Computed values

At the r2SCAN level, hexagonal La2O3 (space group P-3m1) shows an electron effective mass for density of states calculations of 2.92 m_e, an effective electron mass mn* in the direction of lowest mass of 1.22 m_e, a maximum directional electron effective mass of 2.12 m_e, a splitting between the lowest and next conduction bands at the conduction band minimum of 1.03 eV, a valence-band DOS effective mass of 9.85 m_e and a smallest principal effective mass of holes of 1.29 m_e.
At the r2SCAN level, ordered Mg₀.₇₅Zn₀.₂₅O (space group Pmn2₁, no. 31) shows an electron effective mass for density of states calculations of 0.35 m_e, an effective electron mass mn* in the direction of lowest mass of 0.35 m_e, a maximum directional electron effective mass of 0.36 m_e, a splitting between the lowest and next conduction bands at the conduction band minimum of 3.91 eV, a valence-band DOS effective mass of 3.65 m_e and a smallest principal effective mass of holes of 1.62 m_e.
At the r2SCAN level, half-Heusler lithium zinc phosphide shows an electron effective mass for density of states calculations of 0.733 m_e, an effective electron mass mn* in the direction of lowest mass of 0.326 m_e, a maximum directional electron effective mass of 0.326 m_e, a splitting between the lowest and next conduction bands at the conduction band minimum of 1.21 eV, a valence-band DOS effective mass of 1.36 m_e and a smallest principal effective mass of holes of 0.382 m_e.
According to r²SCAN+rVV10, Ca₃GeSe₄ (space group R3m, no. 160) has an electron effective mass for density of states calculations of 0.24 m_e, an effective electron mass mn* in the direction of lowest mass of 0.18 m_e, a maximum directional electron effective mass of 0.31 m_e, a splitting between the lowest and next conduction bands at the conduction band minimum of 0.49 eV, a valence-band DOS effective mass of 0.22 m_e and a smallest principal effective mass of holes of 0.18 m_e.
According to r²SCAN+rVV10, Pb₄OSe₃ (space group P2₁/m, no. 11) has an electron effective mass for density of states calculations of 0.86 m_e, an effective electron mass mn* in the direction of lowest mass of 0.20 m_e, a maximum directional electron effective mass of 8.28 m_e, a splitting between the lowest and next conduction bands at the conduction band minimum of 0.09 eV, a valence-band DOS effective mass of 0.51 m_e and a smallest principal effective mass of holes of 0.12 m_e.
According to r2SCAN, LiSi2P3 (space group Cc) has an electron effective mass for density of states calculations of 0.44 m_e, an effective electron mass mn* in the direction of lowest mass of 0.16 m_e, a maximum directional electron effective mass of 0.83 m_e, a splitting between the lowest and next conduction bands at the conduction band minimum of 1.13 eV, a valence-band DOS effective mass of 1.44 m_e and a smallest principal effective mass of holes of 0.30 m_e.
According to r2SCAN, BaTeO₃ (barium tellurite) (space group Pna2₁, no. 33) has an electron effective mass for density of states calculations of 1.38 m_e, an effective electron mass mn* in the direction of lowest mass of 0.66 m_e, a maximum directional electron effective mass of 3.19 m_e, a splitting between the lowest and next conduction bands at the conduction band minimum of 0.06 eV, a valence-band DOS effective mass of 1.45 m_e and a smallest principal effective mass of holes of 1.06 m_e.
According to r2SCAN, InCoK₂H₆ (space group Fm3̄m, no. 225) has an electron effective mass for density of states calculations of 6.19 m_e, an effective electron mass mn* in the direction of lowest mass of 0.43 m_e, a maximum directional electron effective mass of 0.43 m_e, a splitting between the lowest and next conduction bands at the conduction band minimum of 0.79 eV, a valence-band DOS effective mass of 0.59 m_e and a smallest principal effective mass of holes of 0.20 m_e.
According to r2SCAN, Rb2SnO3 (space group Cmc21) has an electron effective mass for density of states calculations of 0.42 m_e, an effective electron mass mn* in the direction of lowest mass of 0.35 m_e, a maximum directional electron effective mass of 0.49 m_e, a splitting between the lowest and next conduction bands at the conduction band minimum of 2.99 eV, a valence-band DOS effective mass of 5.54 m_e and a smallest principal effective mass of holes of 2.72 m_e.
According to r²SCAN+rVV10, SnKSb (space group P6₃mc, no. 186) has an electron effective mass for density of states calculations of 1.00 m_e, an effective electron mass mn* in the direction of lowest mass of 0.22 m_e, a maximum directional electron effective mass of 0.50 m_e, a splitting between the lowest and next conduction bands at the conduction band minimum of 0.71 eV, a valence-band DOS effective mass of 0.90 m_e and a smallest principal effective mass of holes of 0.14 m_e.
At the r2SCAN level, SnO (tin monoxide) (space group Pca2₁, no. 29) shows an electron effective mass for density of states calculations of 1.31 m_e, an effective electron mass mn* in the direction of lowest mass of 0.40 m_e, a maximum directional electron effective mass of 0.60 m_e, a splitting between the lowest and next conduction bands at the conduction band minimum of 0.26 eV, a valence-band DOS effective mass of 1.80 m_e and a smallest principal effective mass of holes of 0.80 m_e.
At the r²SCAN+rVV10 level, Y4N2S3 (space group P-3m1) shows an electron effective mass for density of states calculations of 1.60 m_e, an effective electron mass mn* in the direction of lowest mass of 0.52 m_e, a maximum directional electron effective mass of 0.68 m_e, a splitting between the lowest and next conduction bands at the conduction band minimum of 0.74 eV, a valence-band DOS effective mass of 3.60 m_e and a smallest principal effective mass of holes of 1.22 m_e.
At the r2SCAN level, MgGeN₂ (magnesium germanium nitride) (space group Pmc2₁, no. 26) shows an electron effective mass for density of states calculations of 0.24 m_e, an effective electron mass mn* in the direction of lowest mass of 0.19 m_e, a maximum directional electron effective mass of 0.29 m_e, a splitting between the lowest and next conduction bands at the conduction band minimum of 1.97 eV, a valence-band DOS effective mass of 4.89 m_e and a smallest principal effective mass of holes of 0.57 m_e.
According to r²SCAN+rVV10, Mn₂KSbSe (space group I4mm, no. 107) has an electron effective mass for density of states calculations of 2.05 m_e, an effective electron mass mn* in the direction of lowest mass of 1.26 m_e, a maximum directional electron effective mass of 1.46 m_e, a splitting between the lowest and next conduction bands at the conduction band minimum of 0.26 eV, a valence-band DOS effective mass of 1.51 m_e and a smallest principal effective mass of holes of 0.27 m_e.
According to r²SCAN+rVV10, 3R-silver ferrite has an electron effective mass for density of states calculations of 2.18 m_e, an effective electron mass mn* in the direction of lowest mass of 0.63 m_e, a maximum directional electron effective mass of 4.76 m_e, a splitting between the lowest and next conduction bands at the conduction band minimum of 0.42 eV, a valence-band DOS effective mass of 5.29 m_e and a smallest principal effective mass of holes of 1.62 m_e.
At the r²SCAN+rVV10 level, BiMg₂I (space group P3̄m1, no. 164) shows an electron effective mass for density of states calculations of 1.29 m_e, an effective electron mass mn* in the direction of lowest mass of 0.30 m_e, a maximum directional electron effective mass of 0.56 m_e, a splitting between the lowest and next conduction bands at the conduction band minimum of 0.42 eV, a valence-band DOS effective mass of 2.11 m_e and a smallest principal effective mass of holes of 0.49 m_e.